Sr(C2H4NO2)(H2O)7⁺ (aq), dodecahedral, singlet, ligand bound by 1 carboxyl O; ligand, in any protonation state: glycinate by B3LYP-D4/C-PCM with 12 explicit outer waters => average Sr–O bond distance for coordinated carboxy groups 2.522 angstrom, mean Sr–O(H2O) bond length 2.681 angstrom, no. of H-bonds donated to outer H₂O 13, number of hydrogen bonds accepted from outer-sphere water molecules 6